First-principles data

At the TM level, NbMo2Se4Te2 in P-6m2 (+1.6% uniaxial strain along [11-20], other dimensions held) shows a D(E) averaged from about 0.2 eV below to about 0.2 eV above EF of 0.425 states/eV per atom, a spin polarisation near the Fermi level of 2.57 % and a largest single-site spin moment (m_max) of 0.226 μB. According to MACE-MPA-0 (machine-learned potential), BaYFe4P4 in P4/mmm, No. 123 (at 3 GPa) has a modulus of rigidity (Hill average) of 57.45 GPa, an aggregate Young's modulus Y (VRH) of 142.5 GPa, a stiffness matrix element C11 of 219.9 GPa, a stiffness matrix element C12 of 62.83 GPa, a stiffness matrix element C13 of 66.85 GPa and a stiffness matrix element C33 of 84.09 GPa. According to r2SCAN+rVV10, B2NSb in P3m1, No. 156 has a ΔEf of 0.76 eV per atom. At the DFT (r2SCAN) level, Ti7W5 in Cmmm, No. 65 (+3% biaxial strain parallel to (001)) shows a D(E) averaged from about 0.4 eV below to about 0.4 eV above EF of 1.361 states/eV per atom, an E_strained − E_unstrained of 19.11 meV atom⁻¹ and a direction-averaged in-plane stress σip (positive for tension) of 6.452 GPa.